Computed values

Formula & Symmetry & System & Functional & Remark & Result \\
\hline
Pt$_{2}$S$_{2}$SeTe & Cm, monoclinic & uniaxially strained by -2% along [100] & DFT-LDA & - & a 11.21 Å; b lattice parameter 3.751 Å; unit-cell parameter c 6.432 Å; volumetric mass density 9.699 g/cm3; mean distance to the closest neighbouring atom 2.450 Å; shortest Te–neighbor distance in the first coordination shell 2.623 Å \\
byströmite (magnesium antimonate) & - & - & GGA-PBE & - & conduction-band effective mass 0.20 mₑ \\
TaMoN2 & P-3m1 & +0.8% biaxial strain in the (10-10) plane & PET-OMAD-S (machine-learned potential) & - & strain energy 2.769 meV per atom; average in-plane normal stress (+ tensile, − compressive) 5.414 GPa \\
tantala & Cmmm, orthorhombic & ε$_{biax}$ = -1% in the (001) plane & mBJ & doubtful & direction-averaged hole mass m$_{h}$ (harmonic mean) 2.886 mₑ \\
MnFeCo$_{3}$Ni$_{3}$ & P-4m2, tetragonal & - & MEAM (force field) & - & average volume per atom 11.3 Å3/atom \\
Ta$_{2}$NbVO$_{10}$ & Pm, monoclinic & - & r²SCAN & doubtful & conduction-band effective mass 2.06 mₑ \\
Fe2CoPd3Ni2 & Pmmm & - & EAM (force field) & - & compression modulus 161 GPa \\
Li$_{4}$YSbO$_{6}$ & C2, monoclinic & - & HSE06@PBE & - & computed band gap 5.40 eV \\